Computed values

single Pd_Al defect in the first atomic layer of NiAl(110) (Al/Ni termination)
functional: BEEF-vdW on rescaled rev-vdW-DF2 geometries
remark: the same calculation in rev-vdW-DF2 missed its lab check on pure metals
substitution energy (Pd taken from solid Pd, Al returned to solid Al): 0.80 eV
segregation energy (from the like site 4.2 Å deep, negative if this site is favored): -0.07 eV

a-Ga-Zn-O (Ga:Zn = 2:1) containing an H_i defect, 168-atom sample no. 2, Fermi level at the conduction band minimum, against ½H2
functional: DD-PBE0
remark: a learned potential made the glass; the activation energy is too high, to judge by measurements
lowest formation energy plus long-range migration barrier (charge +1): 1.20 eV

splitting of surface-bound MoOCl3 into surface-bound MoOCl2 and one chlorine adatom on the (001) face of beta-Mo2N terminated by molybdenum and nitrogen
functional: optB88-vdW//rev-vdW-DF2
remark: this method puts whole depositions too far uphill
reaction energy (each species adsorbed separately): 0.17 eV

perovskite-phase CaTiO3 with Zr occupying 5 of the Ti sites in 8 formula units, one quasi-random cell, stress-free, space group P1
functional: HSE06 on r2SCAN+rVV10 geometries
remark: not checked against measurements
calculated band gap: 4.62 eV

bare Mo(110), reaction Hthd → thd* + H* (by O-H scission; Hthd = 2,2,6,6-tetramethyl-3,5-heptanedione (enol)), 1.54 nm² cell
functional: rev-vdW-DF2//r2SCAN+rVV10
remark: r2SCAN+rVV10 missed its lab check on barriers
activation barrier (from the adsorbed state): 0.54 eV
transition-state energy (relative to the separated reactants): -2.15 eV

W (space group No. 229), coherent twin boundary on (112), under 2% compressive biaxial strain in the plane
functional: LDA on r2SCAN geometries
remark: not checked against measurements
fault energy: 651 mJ/m²

free pair of neutral magnesium and chlorine atoms, lowest electronic state found
functional: scalar-relativistic r2SCAN
highest occupied orbital energy (0.9 Å apart): -3.19 eV
highest occupied orbital energy (1 Å apart): -3.20 eV
highest occupied orbital energy (1.1 Å apart): -3.39 eV
highest occupied orbital energy (1.2 Å apart): -3.66 eV
highest occupied orbital energy (1.3 Å apart): -3.90 eV
highest occupied orbital energy (1.4 Å apart): -4.07 eV

clean (001) face of HfO2 in the monoclinic phase, C atom (bonded to 3 H and O) of intact adsorbed MeOH, coverage 0.95 per nm²
functional: r2SCAN ΔSCF on r2SCAN+rVV10 geometries
remark: not checked against measurements; the surface is metastable, as it has a lower form; at best metastable, as a reacted form is lower
core-level C 1s binding-energy shift (relative to C bonded to 3 H and O in gaseous MeOH): 0.02 eV
initial-state part of the C 1s shift (relative to C bonded to 3 H and O in gaseous MeOH): 1.48 eV
final-state (screening) part of the C 1s shift (relative to C bonded to 3 H and O in gaseous MeOH): -1.46 eV

amorphous In-Zn oxide (In:Zn = 1:1), In atom (bonded to 6 O; 2.80 Å from the defect) at interstitial H (charge -1; as H on metal; nearest metals In at 1.8 Å, Zn at 1.9 Å, In at 2.5 Å, In at 2.8 Å and Zn at 2.8 Å)
functional: r2SCAN
remark: such values missed their lab check, which had only other elements; a learned potential made the glass; usually not the lowest form at this charge
quadrupole coupling C_Q of ¹¹⁵In: 159 MHz
field-gradient asymmetry η: 0.75

dimer opening by OH⁻ in water at the Si-Si bond of SiH-Si (silicon cluster model: Si9 cage from Si(100), H-terminated), 3 further explicit waters, etchant at 1 mol/L, associative path
functional: ωB97M-V/SMD//B3LYP-D4
remark: this method missed its lab check
Gibbs energy of the reactant complex relative to the separated reactants (25 °C): 30.8 kJ/mol
Gibbs energy of the first transition state relative to the separated reactants (Si-O forms, 25 °C): 48.5 kJ/mol
Gibbs energy of the first intermediate relative to the separated reactants (adduct, 25 °C): 29.2 kJ/mol
Gibbs energy of the second transition state relative to the separated reactants (Si-Si breaks, 25 °C): 46.0 kJ/mol
Gibbs energy of the second intermediate relative to the separated reactants (with the bond broken and a new group on the center, 25 °C): 4.6 kJ/mol
Gibbs energy of the third transition state relative to the separated reactants (H transfer, 25 °C): 18.9 kJ/mol

OH-terminated amorphous SiO2 (4.1 OH nm⁻²), band of the Mo-Cl stretch of Cl bonded to Mo (mixed with the skeletal bend at Mo bonded to three Cl and two O; one mode per cell) at the reacting site after the step O-H* + O-MoCl4* → (O)2MoCl3* + HCl (earlier: MoCl5 binds at O-H and loses Cl as HCl), 1.5 nm² cell
functional: PBEsol
remark: not checked against measurements; one small patch, and a learned potential made the glass; the product may have lower forms; less sure, as it couples to atoms that were held
infrared intensity (per cell, field normal to the surface): 27 km/mol

the gas-phase dissociative ionization e⁻ + MoO2Cl2(py) → MoOCl2(py) + O⁺ + 2 e⁻, py: pyridine
functional: PBE0-D3(BJ)//ωB97X-D3(BJ)
remark: not checked against measurements; a ground state's spin is unsure
thermochemical threshold energy at 0 K: 19.13 eV

protolytic elimination of HCl from RhCl3 + CH3OH to form Rh(CH3O)Cl2 in the gas phase
functional: ωB97X-D3(BJ)
H-O distance (reacting bond in the second reactant): 0.96 Å
H-O Mayer bond order (reacting bond in the second reactant): 0.98

amorphous Si3N4 with 4.3×10¹⁴ cm⁻² NH2 and 4.3×10¹⁴ cm⁻² NH, reaction Mo(CO)6 → Mo(CO)5* + CO at a full inhibitor layer of butanoic acid (bound by nPrCOOH + NH2* → C4H7O2* + NH3; 4.3 per nm²), 1.16 nm² cell
functional: HSE06-D3(BJ)//r2SCAN+rVV10
remark: not checked against measurements; its edge-sharing tetrahedra may be unusually reactive; one patch of a glass that a learned potential made; the slab has a lower form
transition-state energy (relative to the separated reactants): 2.00 eV
activation barrier (from the adsorbed state): 2.52 eV
shift of the transition-state energy by the inhibitor (inhibited less uninhibited surface, each at its best site): 1.51 eV
reaction energy (from the separated reactants to the adsorbed products): 1.95 eV
reaction energy (from the separated reactants to the separated products): 1.62 eV

c-In2O3, Cr dopant on an In site, C2-symmetric In site, charge +1, 2 unpaired electrons, no free-carrier scattering, 1e20 defects/cm³
functional: PBEsol (partly with r2SCAN force constants) + T-matrix and Boltzmann transport
remark: the same calculation in r2SCAN missed its lab check on dopants that give free carriers; leaves out scattering by the defect's spin or reorientation
lattice thermal conductivity at 300 K (with only the defect's mass change): 12.5 W/(m K)

IrO(CH2CHCHCH2) adsorbed on the Ir (111) facet
functional: rev-vdW-DF2
net Bader charge on the adsorbate: -0.35 e
work function change on adsorption (one adsorbate per 1.03 nm²): -0.99 eV
highest harmonic wavenumber of the adsorbate: 3031 cm-1

initially bare α-MoO3(010), after adsorbing 7.0 HF per nm², 1.29 nm² cell
functional: RPBE//r2SCAN+rVV10
remark: a rebuilt layer, which a real surface needn't reach; the slab may be too thin
shift of the vacuum level from the unmodified surface (against the potential deep in the slab): -0.51 eV

atomic O adsorbed on Si-terminated NiSi2(111)
functional: optB88-vdW//rev-vdW-DF2
remark: the same calculation in rev-vdW-DF2 missed its lab check
formation energy (against H2O(g) and H2(g)): -0.22 eV

the gas-phase reaction [InMe2(NEt2)]2 → 2 InMe2(NEt2)
functional: a collision-limit estimate on ωB97M-V//PBE0-D3(BJ)
remark: not checked against measurements
log10 of an upper bound on the high-pressure rate constant in s⁻¹ (200 °C): -2.5
log10 of an upper bound on the high-pressure rate constant in s⁻¹ (300 °C): 1.4
log10 of an upper bound on the high-pressure rate constant in s⁻¹ (400 °C): 4.1

gas-phase reaction TiCl3I → TiCl2I + Cl
functional: a collision-limit estimate on ωB97M-V//PBE0-D3(BJ)
remark: not checked against measurements; unsure, as CCSD(T) disagrees
log10 of an upper bound on the high-pressure rate constant in s⁻¹ (200 °C): -21.3
log10 of an upper bound on the high-pressure rate constant in s⁻¹ (300 °C): -14.6
log10 of an upper bound on the high-pressure rate constant in s⁻¹ (400 °C): -9.9

single F atom inserted into amorphous WSi2, in one cell, at the most stable site, with nearby atoms Si 1.73, Si 2.36, Si 2.45 Å away, without zero-point energy
functional: PBEsol on rescaled r2SCAN geometries
remark: not checked against measurements; a learned potential made the glass
solution energy at the most stable site (per atom, from F2 gas): -2.65 eV

Al(CH3CH(CH2)CH3)3F surface species on the Al-terminated (100) facet of RuAl
functional: r2SCAN+rVV10//rev-vdW-DF2
remark: the same calculation in rev-vdW-DF2 missed its lab check
formation energy (against Al(s), CH4(g), HF(g) and H2(g)): 4.46 eV

gallium-doped Hf0.5Zr0.5O2, antipolar orthorhombic phase (Pbca), 6.25% of cation sites doped, 1.56% of oxygen sites vacant as compensation, clamped to the polar phase's (111) plane at -2% biaxial strain, in its own lowest orientation, one quasi-random Hf15Zr15Ga2O63 cell
functional: r2SCAN+rVV10
volume per cation site: 32.37 Å³
mean in-plane stress (positive if tensile): -7.8 GPa

CH3 adsorbed on Cu(111)
functional: detailed balance with unit sticking on rev-vdW-DF2
remark: this method missed its lab check on binding energies
log10 of the desorption rate constant in s⁻¹ (200 °C): -0.2
log10 of the desorption rate constant in s⁻¹ (300 °C): 2.6
log10 of the desorption rate constant in s⁻¹ (400 °C): 4.5